First-principles data

Compound & Symmetry & Case & Theory & Calculated band-gap energy [eV] & experiment \\
\hline
Au5Sn & R32 & - & HISS & 0.00 & band gap 0 eV (a metal, no gap) \\
(100) GaNi$_2$Pt surface & I-4m2, No. 119 & thickness t = 5.6 Å & HSE06 & 0.00 & - \\
(001) CoTi surface & Cmcm, No. 63 & thickness t = 7.9 Å & HSE12 & 0.00 & bulk CoTi (Pm-3m): band gap 0 eV (a metal, no gap) \\
(110) GaCo$_2$Ir surface & F-43m, No. 216 & thickness t = 6.2 Å & HSE12s & 0.00 & - \\
SnPt$_3$ & P6$_3$/mmc, No. 194 & - & PBEsol & 0.00 & - \\
(110) Zn$_4$AgAu$_5$ surface & P4/mmm, No. 123 & thickness t = 6.4 Å & LDA & 0.00 & - \\
(100) BiSrCs surface & P4/nmm, No. 129 & thickness t = 11.4 Å & r2SCAN & 0.91 & - \\
LaAg2Sn & P63/mmc & (11-20) surface, 11.9 Å film & HSE06 & 0.00 & - \\
(101) Cu$_4$Pt$_5$Mo surface & P4/mmm, No. 123 & thickness t = 8.2 Å & r2SCAN+D3(BJ)+SOC & 0.00 & - \\
Zr2MoCu & - & (110) film, about 7 Å thick & vdW-DF3-opt2 & 0.00 & - \\
CaCoF4 & I41/a & (001) surface, 8.2 Å film & r2SCAN+rVV10 & 2.32 & - \\
Ti$_3$CaBa$_2$F$_{18}$ & Immm, No. 71 & - & HSE06 & 6.76 & - \\